r2SCAN+rVV10 run on hydroxylated monoclinic HfO₂(001) surface (7.6 bridging OH/nm²), C atom (in C4HF6; bonded to 2 F and C) of reacted hexafluorobutadiene (turned into C4HF6 (with H from the slab, on Hf and O)), coverage 0.95 per nm² (remark: other products may be lower) finished: min. C-F bond distance = 1.30 Å, maximum bond distance r_max(C–F) = 1.31 Å, C–C bond length = 1.33 Å, height above the topmost non-hydrogen atom of the adsorbate-free surface = 3.5 Å